Calculated properties

Q: What does MEAM (force field) give for VPd<sub>2</sub> (Immm) (-2.4% [001] uniaxial strain, lateral dimensions fixed) (remark: without LO-TO splitting)?
A: The highest-frequency Γ mode without LO–TO splitting is 276 cm⁻¹.

Task: estimate the PBEsol+DMFT result for Li3NbS3Te (R3m).
Answer: maximum long-time d-shell magnetic moment in the paramagnetic phase 0.067 μB and largest instantaneous d-shell moment m<sub>inst</sub> 1.668 μB

Task: estimate the HSE06+BSE result for LiLuOS (P4/nmm).
Answer: refractive index at 589 nm including excitonic effects 2.463

Q: What does PBEsol give for KCd2AlSe4 (I-4) (at 2 GPa)?
A: The mean atomic volume is 28.1 Å3/atom.

Task: estimate the rev-vdW-DF2 result for Ga<sub>3</sub>AlAsSb<sub>3</sub> (Pmm2) (remark: doubtful: it includes the strain energy of another functional's geometry).
Answer: E<sub>form</sub> -0.18 eV/atom

Q: What does PBEsol give for Al<sub>4</sub>PN<sub>2</sub>Sb (Pm)?
A: The E<sub>form</sub> is -0.65 eV/atom.

Task: estimate the LDA result for Sn<sub>2</sub>Cd<sub>3</sub>SSe<sub>4</sub> (R3m) (at the lattice parameters of Sn<sub>2</sub>Ge<sub>3</sub>SSe<sub>4</sub>).
Answer: DOS near E<sub>F</sub> (about ±0.2 eV) 0.100 states/eV per atom

Q: What does r2SCAN+rVV10 give for Ru<sub>3</sub>Cu<sub>2</sub>Al<sub>5</sub> (P2/m)?
A: The mean atomic volume is 13.0 Å3/atom.